{"compound": "rhombohedral ordered Zn₀.₂₅Hg₀.₇₅S", "space_group": "R3m, no. 160", "method": "PET-OMAD-S (machine-learned potential)", "volume [Å³ per atom]": 23.7}
{"compound": "trigonal TlAgPtF₆", "space_group": "P312, no. 149", "method": "PET-MAD-S 1.6 (machine-learned potential)", "volume [Å³ per atom]": 19.4}